Computed values

When Tl2BaPb2Te4 (space group #12) is calculated with PET-OMat-S (machine-learned potential) (remark: without LO-TO splitting), the highest zone-center phonon frequency is 122 cm-1.
We ran r2SCAN on CaTlO3 (space group Pm-3m) and found that its Poisson's ratio (Hill average) is 0.334, its longitudinal speed of sound in a polycrystal is 5.257 km/s, its transverse speed of sound in a polycrystal is 2.624 km/s and its elastic Debye temperature is 357.9 K.
We ran PBEsol on R-Nb2O5 (space group #12) (+2% equibiaxial strain in (010)) and found that its mean electron effective mass is 0.66 m_e. Experimentally, unstrained Nb2O5 (phase not stated) has an electron mass of 3 m_e (density-of-states).
We ran PET-OMAD-S (machine-learned potential) on Cu3PS4 (space group #215) (remark: without LO-TO splitting) and found that its highest zone-center phonon frequency is 442 cm-1. When Cu3PS4 (Pmn21) is measured, the highest zone-centre phonon is 539 cm⁻¹ (298 K, A' mode, IR and Raman).
We ran OFR2 on Mg2SnSi2O8 (space group #12) (at the lattice parameters of Mg2SnGe2O8) and found that its mean electron effective mass is 0.35 m_e.
We ran r2SCAN+D3(BJ) on CH2ClI (space group #33) (under biaxial strain of +1% in the (001) plane, other dimensions fixed) and found that its hole mass (harmonic mean over directions) is 2.815 m_e.
We ran r2SCAN+rVV10 on α-NiMoO4 (space group #12) (+0.8% equibiaxial strain in (001)) and found that its net magnetic moment is 0.3 μB/atom.
We ran WC on a sheet of WS2 (+1% biaxial strain in its plane) and found that its energy relative to the unstrained cell is 3.146 meV/atom and its mean in-plane stress, positive in tension is 1.715 N/m.
We ran HSE06 on Ba3ZnP2O (space group #123) (at p = 3 GPa) and found that its volume is 29 Å³/atom.
We ran PET-OMAD-S (machine-learned potential) on gamma-Li3PO4 (+2% equibiaxial strain in (010)) and found that its energy relative to the unstrained cell is 2.683 meV/atom and its mean in-plane stress, positive in tension is 2.202 GPa.
We ran LDA on ZrWGe (space group #129) and found that its density of states within about 0.2 eV of the Fermi level is 0.668 states/eV per atom.
We ran PBEsol+DMFT on IrMn3Ag2 (space group #6) (-2% equibiaxial strain in (001)) and found that its largest lasting moment of a d shell in the paramagnet is 3.676 μB and its largest instantaneous moment of a d shell is 3.807 μB.